Computed values

## monoclinic hafnium oxide (P2_1/c), oxygen-site selenium (SeO), on the O site with 3 Hf neighbours at a mean 2.08 Å, net spin 1 μB at charge +1 and 0 μB at charge 0
HSE06 results
remark: it has rearranged away from the named sites; one charge is never the lowest (negative U); such barriers missed their lab check, and real ones can be far lower
classical capture barrier from the configuration-coordinate curves (electron capture at charge +1): 1.07 eV
Marcus capture barrier (electron capture at charge +1): 1.50 eV

## charge-compensated Gd/Sc co-doped polar orthorhombic Hf0.5Zr0.5O2 (Pca2_1) with Gd on 6.25% and Sc on 6.25% of cation sites and vacancies on 3.12% of O sites, stress-free, one quasi-random Hf14Zr14Gd2Sc2O62 cell, single domain, axis 1 the long one and 3 along the polarization as counted from fluorite
PBEsol results
remark: not checked against measurements; the polar phase is strongly distorted
piezoelectric constant e31: 0.91 C/m²
piezoelectric constant e32: -0.38 C/m²
piezoelectric constant e15: 0.34 C/m²
piezoelectric constant e24: 0.99 C/m²

## first intermediate in the aqueous cleavage of the Si-O bond of Si(OPO(OH)2)(OSiH3)2-OSiH3 (a cluster model of SiO2) by H3PO4, 3 further explicit waters, etchant at 1 mol/L, associative path; at this point: adduct
ωB97M-V/SMD//B3LYP-D4 results
Si-O Wiberg bond order (bond to the leaving group): 0.68
intrinsic atomic orbital charge on the central Si: 1.86 e
intrinsic atomic orbital charge on the leaving O: -1.01 e

## cubic rhodium (Rh) (Fm-3m), phosphorus interstitial (P_i), most stable site, P next to 6 Rh, P taken from PH3 with release of H2
PBEsol on rescaled r²SCAN geometries results
remark: not checked against measurements
solution energy (without zero-point energy): 0.92 eV
solution energy (with zero-point energy from r2SCAN): 0.78 eV

## reactant complex of the gas-phase ligand exchange Ni(CH2CHCH2)Cp + AlCl3 → NiCpCl + Al(CH2CHCH2)Cl2, singlet
PBE0-D3(BJ)//ωB97X-D3(BJ) results
remark: not checked against measurements; spin-contaminated
enthalpy at 298 K relative to the separated reactants: -66.8 kJ/mol

## (2×1)-reconstructed Si(100) surface with one Si–OH and one Si–H per dimer, all Si–OH on the same side of the row, Cl atom (bonded to Al; one of 3 alike) of intact adsorbed AlCl3, coverage 0.85 per nm²
r²SCAN ΔSCF on r²SCAN+rVV10 geometries results
remark: not checked against measurements
core-level Cl 2p3/2 binding-energy shift (relative to Cl bonded to Al in gaseous AlCl3): -2.94 eV
initial-state part of the Cl 2p3/2 shift (relative to Cl bonded to Al in gaseous AlCl3): -1.34 eV
final-state (screening) part of the Cl 2p3/2 shift (relative to Cl bonded to Al in gaseous AlCl3): -1.60 eV

## interstitial H near the interface of SiO2 on Si0.75Ge0.25(001) strained to Si, 5.4 Å into the amorphous SiO2 from interface 1, bonded to 1 O at charge +1, bonded to 1 Si at charge -1
HSE06 results
remark: one site in one model; a metastable level; its depth differs with its charge; this method missed its lab check
transition level above valence band of Si0.75Ge0.25 (0/-1): 0.22 eV
transition level below conduction band of Si0.75Ge0.25 (0/-1): 0.69 eV
transition level above valence band of amorphous SiO2 (0/-1): 4.29 eV
transition level below conduction band of amorphous SiO2 (0/-1): 3.19 eV

## BaF2(111), reaction Ba* + F* + HI(g) → BaI* + HF(g) at a top Ba atom (originally bonded to 7 F), 1.48 nm² cell
HSE06-D3(BJ)//r²SCAN+rVV10 results
remark: not checked against measurements
reaction energy of the ligand's uptake: -0.64 eV

## Ir(111), with a quarter layer of O in fcc hollows (2×2), C atom (bonded to 3 H and N; one of 8 alike) of intact adsorbed Ti(NMe2)4, coverage 0.98 per nm²
r²SCAN ΔSCF on r²SCAN+rVV10 geometries results
remark: not checked against measurements; partly dissociated, with a bond stretched by over 18%
core-level C 1s binding-energy shift (relative to C bonded to 3 H and N in gaseous Ti(NMe2)4, after adding the adsorbate-free surface's work function): -0.55 eV
initial-state part of the C 1s shift (relative to C bonded to 3 H and N in gaseous Ti(NMe2)4, after adding the adsorbate-free surface's work function): 1.37 eV
final-state (screening) part of the C 1s shift (relative to C bonded to 3 H and N in gaseous Ti(NMe2)4, after adding the adsorbate-free surface's work function): -1.92 eV

## polar orthorhombic (Pca2_1) HfO2, Zr on 75% of cation sites, dopants filling adjacent cation planes in turn, planes normal to the polar phase's c axis, stress-free, Zr24Hf8O64 cell, uniform polarization reversal with the polar and spacer layers swapping roles
HSE06 on r²SCAN+rVV10 geometries results
remark: another path to the same state is lower
calculated band gap (at the transition state): 6.3 eV

## bare α-Al2O3(0001), reaction AlCl3* + CO(g) → AlCl3(CO)* at a top Al atom (originally bonded to 3 O), 1.37 nm² cell
rev-vdW-DF2//r²SCAN+rVV10 results
remark: not checked against measurements; a state may be metastable
reaction energy of the ligand's uptake: 2.00 eV

## amorphous InGaZnO4 of low density (4.75 g/cm³), O atom (bonded to 1 In, 1 Ga and 2 Zn; 3.84 Å from the defect) at interstitial H (charge +1; as a hydroxyl; nearest metals Ga at 2.5 Å, In at 2.8 Å, In at 2.9 Å, In at 3.0 Å and In at 3.0 Å)
LAK on r²SCAN geometries results
remark: such values missed their lab check; a learned potential made the glass; includes a lasting rearrangement of the glass; the sign means little, as η is near 1
quadrupole coupling C_Q of ¹⁷O: 2.26 MHz

## monolayer GeS in the SnS structure, relaxed from a polar start
r²SCAN+rVV10 results
remark: not checked against measurements
valence band maximum relative to the vacuum above (at Γ): -5.331 eV
conduction band minimum relative to the vacuum above (at Γ): -3.359 eV

## pristine Cu(111), Ge atom (in F3Ge; bonded to 3 F, and to Cu of the surface) of reacted GeF4 (split into F3Ge (on Cu) and F (on Cu)), coverage 1.14 per nm²
RPBE ΔSCF on r²SCAN+rVV10 geometries results
remark: its lab check passed, but had no case like this; a 3p hole stands in for the 3d one; other products may be lower
core-level Ge 3d5/2 binding energy (from the Fermi level, calibrated to one measured line): 30.48 eV

## CH3CHC(ads) → CH2CHC(ads) + H(ads) on TiN(100) with mixed N/Ti termination
r²SCAN+rVV10//rev-vdW-DF2 results
remark: not checked against measurements
reaction energy (each species adsorbed separately): 0.71 eV

## amorphous In-Ga-Zn oxide (In:Ga:Zn = 3:1:1), O atom (bonded to 3 In; 3.05 Å from the defect) at interstitial H (charge -1; as H on metal; nearest metals In at 1.9 Å, In at 2.0 Å, In at 2.7 Å, Zn at 2.9 Å and In at 3.2 Å)
r2SCAN results
remark: such values missed their lab check; a learned potential made the glass; usually not the lowest form at this charge; includes a lasting rearrangement of the glass
quadrupole coupling C_Q of ¹⁷O: 5.45 MHz
field-gradient asymmetry η: 0.23